formula  symmetry  case  functional  remark  result
a-SiO2 with 4.1 F atoms/nm²  -  etch step (*O)2SiF2 + CF3(g) → (*O)SiF2• + *OCF3 (CF3• breaking the Si-O back bond, from the O side), cleaving the 1.61 Å bond of one Si at the site, initially bound to F (1.56, 1.58 Å) and O (1.60, 1.61 Å), 1.45 nm² slab cell  transition-state theory on rev-vdW-DF2//r2SCAN+rVV10  r2SCAN+rVV10 missed its lab check on barriers; a lower path may exist; one patch of a glass that a learned potential made; one site of one small amorphous model; semilocal DFT tends to lower or remove radicals' barriers; the surface is metastable, as it has a lower form  log10 of the elementary-step rate per free surface site in s⁻¹ from the gas at p = 1 Torr and T = 25 °C -31.8; log10 of the elementary-step rate per free surface site in s⁻¹ from the gas at p = 1 Torr and T = 250 °C -17.4; log10 of the elementary-step rate per free surface site in s⁻¹ from the gas at p = 1 Torr and T = 600 °C -9.5; log base 10 of the per-second reaction rate constant of the adsorbed species at 25 °C -24.6; log base 10 of the per-second reaction rate constant of the adsorbed species at 250 °C -8.9
diffusive transport of arsenic along the Rh(111)/TiN(111) coincidence interface (TiN terminated by Ti)  -  16:13 surface unit cells, twist angle 13.9°, in-plane strain in TiN of -0.4% and -0.4%  DFT-PBEsol  the same calculation in r2SCAN missed its lab check; an idealized interface  excess energy of As on a substitutional site over the most favorable As configuration there 0.00 eV; ΔE(As_Rh–V_Rh) vs. the lowest-energy As configuration there 1.15 eV
Au3Hf  #59  in the setting with a < b  DFT-HSE06  not checked against measurements  total Fermi surface area, summed over both spins 20.9 Å⁻²; Fermi velocity averaged over the Fermi surface 7.55 ×10⁵ m/s; Fermi-level DOS per atom 0.325 states/(eV atom)
zinc blende indium(III) phosphide  -  Mg_In-P_In associate, charge 0, spin 1/2, about C1 symmetry, nucleus: P with 3 In at 2.56 to 2.57 Å and 1 P at 2.64 Å, with the most spin  DFT-HSE06  the isotropic part lacks core polarization  isotropic hfcc a(³¹P) 791 MHz; ³¹P anisotropic hyperfine coupling constant b (A∥ = a + 2b) 110 MHz
bare AlN(10-10)  -  etch step CH2F2(g) → CH2 (on 1 N) + 2 F (each on 1 Al), with the surface's Al-N formed, and Al-N parted (CH2F2 breaking its C-F bond), 0.93 nm² cell  transition-state theory on rev-vdW-DF2//r2SCAN+rVV10  not checked against measurements; crowded by its periodic images  log10 of the elementary-step rate per free surface site in s⁻¹ from the gas at p = 1 Torr and T = 250 °C 2.1; log10 of the elementary-step rate per free surface site in s⁻¹ from the gas at p = 1 Torr and T = 600 °C 2.1; log base 10 of the per-second reaction rate constant of the adsorbed species at 25 °C 0.9; log base 10 of the per-second reaction rate constant of the adsorbed species at 250 °C 6.0; log base 10 of the per-second reaction rate constant of the adsorbed species at 600 °C 8.8
reaction IrCl(CO)3* → Ir(CO)3* + Cl* on Si-terminated IrSi(011) (axes b < a < c) precovered with 7.6 CH3 per nm²  -  cell cross-section 1.57 nm^2  rev-vdW-DF2  this method missed its lab check on clean surfaces' barriers; the saddle has no imaginary mode on a rigid slab; the surface itself rearranges; the layer rearranges into a higher form than its reference, and a lower one may exist  saddle-point energy with respect to the gaseous reactant 0.41 eV
Ge(111) surface with each topmost Ge atom bonded to one H atom  -  etch step (*Ge)GeCl3 + HF(g) → *GeH + GeCl3F(g) (HF breaking the last Ge-Ge back bond), supercell cross-section 1.25 nm²  r2SCAN+rVV10  -  zero-point contribution to the activation barrier measured from the adsorbed reactant -0.14 eV; ZPE correction to ETS (referenced to the separated reactants) -0.09 eV; ZPE(adsorbed reactant state) − ZPE(separated reactants) 0.05 eV; ΔE_ZPE (separated reactants → separated products) 0.00 eV
hexagonal La2O3  P-3m1  Hf on La's site next to Hf on La's site, in its lowest form at each charge  DD-r2SCAN  depends on the cell's size; its two charges lie on unlike sites or axes; not checked against measurements  dε(+2/0)/dP, referenced to the VBM 2 meV/GPa; pressure coefficient of the (+2/0) transition level relative to the conduction band, as depth below the CBM 1 meV/GPa